amorphous 81.8La2O3·18.2ZrO2 by r²SCAN+rVV10 (remark: a learned potential made the glass; this method failed its lab check; its conductivities tend to be low) => Allen-Feldman thermal conductivity (600 K) 0.766 W/(m K)
amorphous 57Nb2O5·43La2O3 by r²SCAN+rVV10 (remark: a learned potential made the glass; this method failed its lab check; its conductivities tend to be low) => Allen-Feldman thermal conductivity (600 K) 0.787 W/(m K)
amorphous Ge32Se39Te29 by r²SCAN+rVV10 (remark: a learned potential made the glass; this method failed its lab check; its conductivities tend to be low) => Allen-Feldman thermal conductivity (100 K) 0.125 W/(m K), Allen-Feldman thermal conductivity (150 K) 0.131 W/(m K), Allen-Feldman thermal conductivity (200 K) 0.134 W/(m K), Allen-Feldman thermal conductivity (250 K) 0.135 W/(m K), Allen-Feldman thermal conductivity (400 K) 0.137 W/(m K), Allen-Feldman thermal conductivity (500 K) 0.137 W/(m K)
a-Si42C41H17 (at.%, density 1.916 g/cm³) by r²SCAN+rVV10 (remark: a learned potential made the glass; this method failed its lab check; its conductivities tend to be low) => Allen-Feldman thermal conductivity (600 K) 0.909 W/(m K)
a-Ga6Ge25Sb14Se55 by r²SCAN+rVV10 (remark: a learned potential made the glass; this method failed its lab check; its conductivities tend to be low) => Allen-Feldman thermal conductivity (100 K) 0.158 W/(m K), Allen-Feldman thermal conductivity (150 K) 0.169 W/(m K), Allen-Feldman thermal conductivity (200 K) 0.173 W/(m K), Allen-Feldman thermal conductivity (250 K) 0.175 W/(m K), Allen-Feldman thermal conductivity (400 K) 0.178 W/(m K), Allen-Feldman thermal conductivity (500 K) 0.179 W/(m K)
a-Si0.6Al0.4O1.075N0.483 by r²SCAN+rVV10 (remark: a learned potential made the glass; this method failed its lab check; its conductivities tend to be low) => Allen-Feldman thermal conductivity (600 K) 1.50 W/(m K)
amorphous B51H28N21 at 2.017 g/cm³ by r²SCAN+rVV10 (remark: a learned potential made the glass; this method failed its lab check; its conductivities tend to be low) => Allen-Feldman thermal conductivity (100 K) 0.367 W/(m K), Allen-Feldman thermal conductivity (150 K) 0.590 W/(m K), Allen-Feldman thermal conductivity (200 K) 0.793 W/(m K), Allen-Feldman thermal conductivity (250 K) 0.967 W/(m K), Allen-Feldman thermal conductivity (400 K) 1.32 W/(m K), Allen-Feldman thermal conductivity (500 K) 1.47 W/(m K)
amorphous 66.7Al2O3·13.5Y2O3·19.8TiO2 by r²SCAN+rVV10 (remark: a learned potential made the glass; this method failed its lab check; its conductivities tend to be low) => Allen-Feldman thermal conductivity (600 K) 1.57 W/(m K)